Simulation summary

We ran DFT-r2SCAN on a VNbO5(0 0 1) slab (P4/nmm, #129) and found that its surface energy γ is 0.34 J/m2. We ran DFT-r2SCAN on a Cu15Ni(0001) slab (P-6m2, #187) (spin polarization neglected) and found that its surface energy γ is 1.57 J/m2. We ran DFT-r2SCAN on the (111) surface of Zr2Ni3 (Fdd2) (no spin) and found that its surface energy γ is 1.99 J/m2. We ran r2SCAN+rVV10 on a TiZn2ON2(1 1 0) slab (Cmc21, #36) and found that its surface energy γ is 1.77 J/m2. We ran DFT-r2SCAN on an orthorhombic MoCs2O4(0 0 1) slab and found that its surface energy γ is 0.20 J/m2. We ran r2SCAN+rVV10 on a CuAu-ordered GaAs0.5P0.5(1 1 3) slab and found that its surface energy γ is 1.11 J/m2. When a NiZnGeO4(1 0 0) slab (Pnma, #62) is calculated with r2SCAN+U, the surface energy γ is 0.81 J/m2. We ran RPBE on an Au4Pd7Ce(1 0 1) slab (P-1, #2) and found that its surface energy γ is 0.82 J/m2. We ran DFT-r2SCAN on a cubic RuO4(1 1 0) slab and found that its surface energy γ is 0.08 J/m2. We ran DFT-r2SCAN on a chalcopyrite SnZnAs2(2 1 1) slab and found that its surface energy γ is 0.69 J/m2. We ran DFT-r2SCAN on an Al12Sr8O24TeSe(1 1 0) slab (P-43m, #215) (remark: may be polar) and found that its surface energy γ is 1.30 J/m2. When a double perovskite WMgBa2O6(1 1 0) slab (Fm-3m, #225) is calculated with r2SCAN+rVV10, the surface energy γ is 1.37 J/m2. We ran r2SCAN+rVV10 on an InHg2Br(0 1 0) slab (Cmcm, #63) and found that its surface energy γ is 0.34 J/m2. When an OsSe2(1 0 1) slab (Pnnm, #58) is calculated with DFT-r2SCAN, the surface energy γ is 1.06 J/m2. We ran r2SCAN+rVV10 on a PbSbO2I(0 0 1) slab (I4mm, #107) and found that its surface energy γ is 0.38 J/m2. When an Ir2TaMg(1 1 2) slab (I4/mmm, #139) is calculated with DFT-r2SCAN, the surface energy γ is 1.99 J/m2.